DFT results

formula & symmetry & method & remark & electron effective mass [electron masses] \\
\hline
CuZnSr$_{4}$O$_{6}$ & C2/m, No. 12 & AM05 & - & 1.91 \\
Al$_{5}$Ga$_{2}$As$_{5}$Sb$_{2}$ & R3m, No. 160 & vdW-DF-cx & - & 0.36 \\
Cd$_{4}$MgSe$_{5}$ & I-4, No. 82 & PBEsol+D3(BJ) & - & 0.10 \\
AlPSSe$_{3}$ & P1, No. 1 & r2SCAN meta-GGA & - & 0.71 \\
ZnRbP & P6$_{3}$/mmc, No. 194 & TM & doubtful & 0.17 \\
AuAgCs$_{3}$I & I4/mmm, No. 139 & MS-PBEl & - & 0.42 \\
RbCdCl3 & P63/mmc & DFT (PBEsol) & - & 0.39 \\
Cd$_{2}$Pb$_{4}$Se$_{5}$Te & P-3m1, No. 164 & BEEF-vdW & - & 0.17 \\
Pb2CdSnTe4 & R-3m & BEEF-vdW & - & 0.14 \\
K$_{2}$CsBr$_{3}$ & Immm, No. 71 & DFT (PBEsol) & - & 0.37 \\
CaSnTe2 & P4/mmm & DFT (PBEsol) & doubtful: the gap is so narrow that the bands may be inverted & 0.08 \\
SnHfPb$_{2}$O$_{6}$ & Imm2, No. 44 & PBEsol+U & - & 0.38 \\
CsKAuP & Ama2 & BEEF-vdW & - & 0.36 \\
CdMgGe$_{2}$P$_{4}$ & I-4, No. 82 & DFT-LDA & doubtful & 0.23 \\
ScLuRb$_{2}$S$_{4}$ & P2/m, No. 10 & r2SCAN+D3(BJ)-ATM & doubtful & 0.64 \\
Zn$_{2}$Mg$_{2}$TeS$_{3}$ & Cm, No. 8 & HSE06 hybrid DFT & - & 0.22 \\
ZnMgBa$_{6}$Se$_{8}$ & R32, No. 155 & DFT (PBEsol) & - & 0.80 \\
SnSiSe3 & R-3 & r2SCAN meta-GGA & doubtful: it relaxed to a cell whose proportions differ from the given one's by over 8% & 0.71 \\
Sn$_{2}$ZrCaO$_{7}$ & C2, No. 5 & DFT (PBEsol) & - & 0.47 \\
Al$_{3}$InAs$_{4}$ & Pm, No. 6 & DFT-LDA & doubtful & 0.29 \\
Ca2AuP & Fm-3m & SOGGA11 & doubtful & 0.23 \\
Ca$_{2}$SrO$_{3}$ & P-3m1, No. 164 & DFT-LDA & - & 0.50 \\
CdZn$_{3}$Ca$_{2}$Se$_{4}$Te$_{2}$ & P1, No. 1 & r2SCAN meta-GGA & - & 0.18 \\
SnIrZrLi & F-43m, No. 216 & MS2 & - & 0.56 \\